| formula | space group | system | theory | remark | result |
|---|---|---|---|---|---|
| amorphous Ga-Zn-O with Ga:Zn = 1:5 | - | O atom (bonded to 1 Ga and 3 Zn; 3.35 Å from the defect) at interstitial H (charge -1; as a hydroxyl; nearest metals Zn at 2.4 Å, Zn at 2.6 Å, Zn at 2.7 Å, Zn at 2.7 Å and Zn at 2.7 Å) | r2SCAN | such values missed their lab check; a learned potential made the glass; metals trap two of the electrons, and in HSE06 such forms are almost never as stable as charge +1; includes a lasting rearrangement of the glass; the sign means little, as η is near 1 | ¹⁷O quadrupole coupling constant (C_Q) -1.88 MHz; quadrupolar asymmetry 0.91 |
| the reaction Ru(PhEt)(chd)* → Ru(chd)* + PhEt* on Ru(10-15) precovered with 11.8 H per nm² | - | 1.69 nm² cell, PhEt: ethylbenzene, chd: 1,3-cyclohexadiene | rev-vdW-DF2 | this method missed its lab check on clean surfaces' barriers; the barrier may be too high, as the path starts above the reactants' lowest state; any barrier to entering the layer is left out | E_TS − E(gas-phase reactant) -3.36 eV |
| tetragonal ordered AlSb₀.₅As₀.₅ | P4̄m2, No. 115 | Sr_Al defect, ordered alloy | HSE06 | not checked against measurements | upper limit of the stable charge-state range 1 e; lowest stable charge state -1 e |
| Sb substituting for Si at the metastable form of the coincidence interface of Si-terminated NiSi2(111) with N-terminated TiN(111) | - | 1 solute per 0.88 nm², 7:12 surface unit cell match, twist angle 10.9°, TiN strain -2.8% and -2.8% | PBEsol | the same calculation in r2SCAN missed its lab check; an idealized interface, with no sites tried inside the TiN; the clean interface may be only metastable; the fracture surfaces are metastable; the conductor would break within itself first | Rice-Wang change in work of separation per solute atom, solute on the TiN fracture surface (negative if embrittling) -2.11 eV |